Crystal; Symmetry; System; Functional; Remark; Result
Pt₄Cu₃Al; #139; -; r2SCAN+rVV10; -; N(E) within ~0.2 eV of EF 0.376 states/eV per atom
W₃VCrN₅; #160; at 3 GPa; PET-OMat-S (machine-learned potential); not the ground state; V/N 10 Å^3/atom
C6H6N2O2Te; P-1; -; r2SCAN+D3(BJ); -; hole conductivity effective mass (directional harmonic mean) 2.170 m0
ordered Sn₀.₇₅Ge₀.₂₅Te; #69; -; r2SCAN meta-GGA; doubtful: the cells may differ in a second way, such as a distortion that only some of them made, so their differences needn't come from the stated change; relative energy E_rel (reference: P2/c ordering) 9.388 meV/atom